{"compound": "clean α-Al₂O₃(0001)", "system": "B atom (bonded to 3 Cl, and to O of the surface) of intact adsorbed BCl3, at a coverage of 0.73/nm²", "method": "PBEsol ΔSCF on r2SCAN+rVV10 geometries", "remark": "not checked against measurements; at best metastable, as a reacted form is lower; a bond of the surface opens", "core-level B 1s binding-energy shift (relative to B bonded to 3 Cl in gaseous BCl3) [eV]": -0.81}
{"compound": "BN", "space_group": "F4̄3m", "system": "O–O complex (ON–ON), charge 0, atom: B with 1 O at 1.49 Å, 2 N at 1.58 Å and 1 B at 1.72 Å, 1.5 Å from the defect", "method": "PBEsol ΔSCF on r2SCAN geometries", "remark": "such values missed their lab check, which had only other elements", "core-level B 1s binding-energy shift (relative to the perfect crystal) [eV]": -1.16}
{"compound": "quartz (SiO₂)", "space_group": "P3₂21", "system": "B interstitial (Bᵢ), charge +1, atom: B with 3 O at 1.31 to 1.52 Å, part of the defect", "method": "r2SCAN ΔSCF", "remark": "such values missed their lab check, which had only other elements", "core-level B 1s binding-energy shift (relative to B on Si's site at charge -1) [eV]": 3.07, "initial-state part of the B 1s shift (relative to B on Si's site at charge -1) [eV]": 3.23, "final-state (screening) part of the B 1s shift (relative to B on Si's site at charge -1) [eV]": -0.16}
{"compound": "Si(111) with a full monolayer of CH₃ in on-top sites", "system": "B atom (in BF2; bonded to 2 F, and to C of the surface) of reacted BF3 (split into CH3BF2 (with CH3 from the slab, with no bond to the surface) and F (on Si)), at a coverage of 0.87/nm²", "method": "PBEsol ΔSCF on r2SCAN+rVV10 geometries", "remark": "not checked against measurements; other products may be lower; less sure, as electrons probably drifted into a level that the hole pulls down", "core-level B 1s binding-energy shift (relative to B bonded to 3 F in gaseous BF3) [eV]": -4.42}
{"compound": "beta-Si₃N₄", "space_group": "P6₃/m", "system": "B–C complex (BSi–CN), charge 0, on the N site with 3 Si at 1.73 Å, atom: B with 3 N at 1.58 to 1.63 Å and 1 C at 1.75 Å, part of the defect", "method": "r2SCAN ΔSCF", "remark": "such values missed their lab check, which had only other elements", "core-level B 1s binding-energy shift (relative to B on Si's site at charge -1) [eV]": -0.04, "initial-state part of the B 1s shift (relative to B on Si's site at charge -1) [eV]": 0.12, "final-state (screening) part of the B 1s shift (relative to B on Si's site at charge -1) [eV]": -0.16}
{"compound": "cubic BAs", "space_group": "F4̄3m", "system": "vacancy on the B sublattice (VB), charge -3, atom: B with 4 As at 2.05 to 2.08 Å, 3.4 Å from the defect", "method": "r2SCAN ΔSCF", "remark": "such values missed their lab check, which had only other elements", "core-level B 1s binding-energy shift (relative to the perfect crystal) [eV]": -1.31, "initial-state part of the B 1s shift (relative to the perfect crystal) [eV]": -1.29, "final-state (screening) part of the B 1s shift (relative to the perfect crystal) [eV]": -0.02}
{"compound": "sinoite (Si₂N₂O)", "system": "B–F complex (BSi–FO), charge 0, atom: B with 3 N at 1.48 to 1.49 Å, part of the defect", "method": "PBEsol ΔSCF on r2SCAN geometries", "remark": "such values missed their lab check, which had only other elements", "core-level B 1s binding-energy shift (relative to B on Si's site at charge -1) [eV]": 0.23}
{"compound": "clean TiN(100) surface", "system": "B atom (bonded to 3 F, and to N of the surface) of intact adsorbed BF3, at a coverage of 0.86/nm²", "method": "PBEsol ΔSCF on r2SCAN+rVV10 geometries", "remark": "not checked against measurements", "core-level B 1s binding-energy shift (relative to B bonded to 3 F in gaseous BF3, after adding the adsorbate-free surface's work function) [eV]": -5.65}